* NiCoGe, slab cut parallel to the (10-10) plane, about 11 Å thick (on the ordered crystal's own axes): PBEsol+DMFT largest screened d-shell local moment in the paramagnetic phase 0.927 μ_B, instantaneous d-shell moment (maximum over sites) 1.592 μ_B, mass enhancement m*/m 2.265
* Ni5MgP2 in No. 71: PBEsol+DMFT largest screened d-shell local moment in the paramagnetic phase 0.085 μ_B, instantaneous d-shell moment (maximum over sites) 0.986 μ_B, mass enhancement m*/m 1.311
* Fe5HfB2 in No. 71, Cl_B center, 12.5% Cl: PBEsol+DMFT largest screened d-shell local moment in the paramagnetic phase 1.843 μ_B, instantaneous d-shell moment (maximum over sites) 2.339 μ_B
* MnMgC2O6 in No. 148, Cu_Mn center, 1 in 4: PBEsol+DMFT largest screened d-shell local moment in the paramagnetic phase 4.856 μ_B, instantaneous d-shell moment (maximum over sites) 4.870 μ_B
* Na2NiO2 in Cmc21, Co substituting for Ni, 1 in 6: PBEsol+DMFT largest screened d-shell local moment in the paramagnetic phase 2.864 μ_B, instantaneous d-shell moment (maximum over sites) 2.909 μ_B
* GaFeMn2 in No. 123, neutral Va_Ga center, 32-atom cell: PBEsol+DMFT largest screened d-shell local moment in the paramagnetic phase 2.545 μ_B, instantaneous d-shell moment (maximum over sites) 3.011 μ_B
* Cu7LaO12 in No. 204, neutral La_Cu center (6-fold site), 40-atom cell: PBEsol+DMFT largest screened d-shell local moment in the paramagnetic phase 0.143 μ_B, instantaneous d-shell moment (maximum over sites) 0.994 μ_B
* Heusler AlCo2Ta: PBEsol+DMFT largest screened d-shell local moment in the paramagnetic phase 0.500 μ_B, instantaneous d-shell moment (maximum over sites) 1.457 μ_B
* Ni5Pt2 in No. 12: PBEsol+DMFT largest screened d-shell local moment in the paramagnetic phase 0.328 μ_B, instantaneous d-shell moment (maximum over sites) 1.054 μ_B, mass enhancement m*/m 1.935
* Cr4VTe8 in P-3m1: PBEsol+DMFT largest screened d-shell local moment in the paramagnetic phase 3.503 μ_B, instantaneous d-shell moment (maximum over sites) 3.725 μ_B
* GdFe2B2 in I4/mmm, (101) surface, 10.0 Å film: PBEsol+DMFT largest screened d-shell local moment in the paramagnetic phase 0.468 μ_B, instantaneous d-shell moment (maximum over sites) 1.790 μ_B, mass enhancement m*/m 1.503
* Ti6CN2O3 in No. 12: PBEsol+DMFT largest screened d-shell local moment in the paramagnetic phase 0.134 μ_B, instantaneous d-shell moment (maximum over sites) 1.484 μ_B, mass enhancement m*/m 1.227
* Rh2FeGe in No. 139, (100)-oriented surface, 4.0 Å film: PBEsol+DMFT largest screened d-shell local moment in the paramagnetic phase 2.948 μ_B, instantaneous d-shell moment (maximum over sites) 3.058 μ_B
* PtSnVS6 in No. 8, neutral native vanadium interstitial, 27-atom cell: PBEsol+DMFT largest screened d-shell local moment in the paramagnetic phase 2.224 μ_B, instantaneous d-shell moment (maximum over sites) 2.559 μ_B
* CoRuMg2Sb2 in No. 15, Cu_Co center, 1 in 4: PBEsol+DMFT largest screened d-shell local moment in the paramagnetic phase 0.476 μ_B, instantaneous d-shell moment (maximum over sites) 1.405 μ_B
* NiWO4 in P2/c, (110) surface, 10.6 Å film: PBEsol+DMFT (remark: not the ground state) largest screened d-shell local moment in the paramagnetic phase 1.864 μ_B, instantaneous d-shell moment (maximum over sites) 1.907 μ_B